Computed values

Nb2ScO6 [#136] by r2SCAN0 => calculated lowest direct bandgap 2.26 eV, density ρ 5.16 g/cm^3, E_compound − E_competing phases 45 meV atom⁻¹
FeO [#15] by PBEsol+DMFT at 600 K with no U on the anions => DMFT absorption onset (α = 5 μm⁻¹) in the insulating state 3.3 eV, DMFT-calculated linear absorption coefficient for 633 nm light 0.3 per μm, reflectance at a wavelength of 633 nm from dynamical mean-field theory 14 %, paramagnetic band gap in the DMFT optical calculation 1.2 eV, DMFT-calculated solar absorptivity at a film thickness of 200 nm 10.9 %
Cu2ZnSiTeSe3 [Cm] by HSE06 => calculated lowest direct bandgap 1.38 eV, calculated Eg^SOC 1.30 eV
TiFeO3 [#2] by r2SCAN+U => density ρ 4.74 g/cm^3, E_compound − E_competing phases -15 meV atom⁻¹ [expt.: TiFeO3 (ilmenite, R-3): density 4.7 g/cm³ (specific gravity)]
Bi2Cs5Sb2 [#12] by r2SCAN+rVV10, from the Fermi surface => mean plasma frequency 1.11 eV
CuAu-I ordered InGaAs2 [P-4m2] by r2SCAN => volume 25.5 Å^3/atom
Be2SeS [#115] by PBEsol, with HSE06's band energies => ρ_acoustic/ρ_total for holes, to the nearest 5% 15 %, momentum scattering time of holes 91 fs, μh along c (tetragonal, trigonal or hexagonal) 230 cm² V⁻¹ s⁻¹, μh (best axis, full matrix elements) 270 cm² V⁻¹ s⁻¹, thermopower magnitude at a hole density of 10¹⁸ cm⁻³ from the same model 390 μV K⁻¹, hole density-of-states effective mass (HSE06 bands) 0.56 m_e
Pd6Te [#166] by r2SCAN => density ρ 11.43 g/cm^3, E_compound − E_competing phases 43 meV atom⁻¹, cohesive energy Ec 3.97 eV per atom, electronic DOS g(EF) 0.67 per eV per atom
BiIrZr [#216], (110) surface plane by r2SCAN => vacuum work function 4.02 eV
Bi2Ca2Sr2O [#139] by Boltzmann equation in r2SCAN => off-diagonal share of the lattice thermal conductivity at 300 K from r2SCAN Boltzmann transport 4.67 %, ratio of κL in the most conductive direction to that in the least conductive at 300 K (Boltzmann transport, r²SCAN) 2.68, lowest principal lattice thermal conductivity at 300 K from the phonon Boltzmann equation with r2SCAN force constants 1.24 W/m·K, average relative linewidth ⟨Γ/ω⟩ at 300 K from the r2SCAN phonon Boltzmann equation 4.59 %, average κL (r2SCAN, 300 K) 2.62 W/m·K
BiSnGa [#107], (102) surface plane by r2SCAN+rVV10 => surface formation energy 0.47 J/m2
Al5AgS8 [#81] by r2SCAN => slope of wavenumber versus pressure for the highest mode at the Brillouin zone centre 5.28 cm⁻¹ per GPa, Gruneisen parameter of the highest-frequency Gamma-point phonon 0.49, pressure derivative of the highest Raman-active phonon frequency 5.28 cm⁻¹ per GPa, lowest mode Grüneisen parameter among Γ-point phonons above 50 cm⁻¹ -0.31, bulk modulus B under hydrostatic conditions 50 GPa, highest zone-centre vibrational wavenumber excluding the longitudinal-optical (LO) shift 530 cm-1
Ga2Ag2Te3S [#5], temperature: 300 by PBEsol => PBEsol phonon thermal conductivity in the c direction at 300 K from the Boltzmann transport equation 1.18 W/m·K
ZnAl2GeN4 [Pmn21], (010) surface by r2SCAN+rVV10 => surface formation energy 2.20 J/m2
skutterudite NiAs3 by r2SCAN => magnetization M 0.00 μB/atom
β-GaO(OH) [Pmn21], (010) surface by r2SCAN => VBM depth below vacuum 5.51 eV
Sc2SiO5 [#2] by r2SCAN => calculated band gap 4.55 eV
As2Te3 [#62] by r2SCAN+rVV10 => magnetization M 0.00 μB/atom
Al3AgAs2Te2 [#115] by r2SCAN+rVV10 => formation energy from the elements -0.47 eV per atom
Cr4MnZnS8 [#216] by Boltzmann equation in r2SCAN => off-diagonal share of the lattice thermal conductivity at 300 K from r2SCAN Boltzmann transport 2.00 %, average relative linewidth ⟨Γ/ω⟩ at 300 K from the r2SCAN phonon Boltzmann equation 0.60 %
P [Pm-3m] by r2SCAN+rVV10 => formation energy from the elements 0.11 eV per atom [expt.: P (red, triclinic): formation enthalpy -17.6 kJ/mol, or -0.182 eV/atom (298 K)]
Al3TiY2 [#166] by r2SCAN => transport spin polarisation Pt (negative for minority spin) 0.00 %, lowest plasma frequency ωp along any direction 1.47 eV, ωp (maximum over directions) 1.59 eV, resistivity–mean free path product 60.0 10⁻¹⁶ Ω m², ρλ along the best axis 57.7 10⁻¹⁶ Ω m², worst-axis ρλ product 65.2 10⁻¹⁶ Ω m²
ScBiO4 [#13] by r2SCAN+rVV10 (remark: with a line 92% as strong at 374 cm⁻¹) => wavenumber of the strongest IR band 434 cm-1
GaNd3O6 [#36] by r2SCAN => formation energy from the elements -3.29 eV per atom
SnCd2GeAs4 [#82] by r2SCAN+rVV10 => calculated band gap 0.07 eV
Zr2CuS4 [#227] by r2SCAN, from the Fermi surface => mean plasma frequency 3.24 eV
Pd5Ge [C2/m], (20-3) surface by r2SCAN => surface formation energy 1.54 J/m2
MgLi2O2 [#164] by Boltzmann equation in r2SCAN => off-diagonal share of the lattice thermal conductivity at 300 K from r2SCAN Boltzmann transport 2.32 %, ratio of κL in the most conductive direction to that in the least conductive at 300 K (Boltzmann transport, r²SCAN) 1.55, lowest principal lattice thermal conductivity at 300 K from the phonon Boltzmann equation with r2SCAN force constants 12.67 W/m·K, average relative linewidth ⟨Γ/ω⟩ at 300 K from the r2SCAN phonon Boltzmann equation 1.38 %, average κL (r2SCAN, 300 K) 17.31 W/m·K
Ga3CrMg2 [#38] by r2SCAN => density ρ 4.86 g/cm^3, E_compound − E_competing phases 93 meV atom⁻¹, cohesive energy Ec 2.66 eV per atom, electronic DOS g(EF) 0.32 per eV per atom
CrTeBr [Pmmn], temperature: 300, mass of: Te, mass: 32.1 by Boltzmann equation in r2SCAN+rVV10, with Te's mass set to 32.1 (remark: without scattering by electrons or spins; metallic, and in good metals electrons carry most of the heat; the lattice part leaves out scattering by electrons, so may be too high) => directionally averaged κL at 300 K from the r2SCAN phonon BTE with one element's mass altered 7.02 W/m·K, r2SCAN Boltzmann-transport lattice thermal conductivity κl along the best-conducting direction at 300 K after mass substitution on one element 13.09 W/m·K, smallest principal component of the lattice thermal conductivity tensor at 300 K from the Boltzmann transport equation with r²SCAN and a modified mass for one element 1.10 W/m·K, r2SCAN-BTE phonon thermal conductivity anisotropy factor (highest/lowest direction) at 300 K after changing the atomic mass of one element 11.93, κ_lat (avg., isotopically pure, 300 K, r2SCAN-BTE, mass of one element modified) 7.17 W/m·K, lattice thermal conductivity along the a axis at 300 K from the Boltzmann transport equation in r2SCAN with the atomic mass of one element changed 13.09 W/m·K
Y2GaSe [Cmcm] by r2SCAN => formation energy from the elements -1.44 eV per atom
Sr2BaO3 [#164], wavelength: 248, thickness: 2000, diameter: 80, bias: 5, gap: G0W0, bands: semilocal by AMSET (on r2SCAN's bands) => μn (photodiode) 30.2 cm² V⁻¹ s⁻¹, μh (photodiode) 4.4 cm² V⁻¹ s⁻¹